Computed values

| formula | space group | case | functional | result |
|---|---|---|---|---|
| corundum-type In2O3 | R-3c | (0001) surface, 4.9 Å film | GGA-PBEsol | surface energy 1.25 J/m² |
| CrSb | - | (10-10) film, about 10 Å thick, with As for the outermost Sb | GGA-PBE | mean distance to the nearest neighbour 2.656 Å; height between the outermost atoms 8.562 Å; distance from a replaced site to the nearest atom of the rest of the film 2.572 Å |